DFT results

We ran r²SCAN+rVV10 on a free-standing ZrO2 slab (parent phase: polar orthorhombic Pca21, orientation: (001), cation layers: 7) (polar axis c, bare, faces named by its polarization as cut) (remark: not checked against measurements) and found that its total energy of the corresponding bulk phase relative to the bulk m-phase (P21/c) is 34.8 meV per cation. We ran r²SCAN on r²SCAN+rVV10 geometries on a free-standing Hf0.5Zr0.5O2 slab (parent phase: polar orthorhombic Pca21, orientation: (111), cation layers: 5) (polar axis c, Hf and Zr in alternate planes, with 4 × (O added as a peroxide) on each face per 45 Å² cell) (remark: not checked against measurements) and found that its total energy of the corresponding bulk phase relative to the bulk m-phase (P21/c) is 54.6 meV per cation and its vacuum level offset ΔE_vac (positive polar face minus negative polar face) is -1.11 eV. When an unsupported (001) nanosheet comprising 6 cationic layers of t-HfO2 (P42/nmc) (indexed on a 3.6 × 3.6 × 5.2 Å cell, with 2 × (O added as a peroxide) on each face per 25 Å² cell) is calculated with r²SCAN on r²SCAN+rVV10 geometries (remark: not checked against measurements), the total energy of the corresponding bulk phase relative to the bulk m-phase (P21/c) is 147.5 meV per cation.